WC predicts that tetragonal AgI (P4/nmm) has a computed band gap of 1.10 eV. When AgI (phase not stated) is measured, the band gap is 2.9 eV (approximate).